First-principles data

PBE0 run on Sr24Ca7NiO32 [R3m] finished: volume = 16.4 Å³/atom
r2SCAN run on chalcopyrite LiInTe2 finished: volume = 33.4 Å³/atom